Simulation summary

Crystal & Method & Remark & Activation barrier from the adsorbed reactant [eV] \\
\hline
dissociation of adsorbed CH$_2$CHCH into adsorbed CH$_2$CCH and H on Rh(100) & rev-vdW-DF2 & this method missed its lab check & 0.24 \\